revPBE run on cubic VAl3N (space group Pm-3m), on the lattice of VFe3N finished: net spin moment = 0.17 μB/atom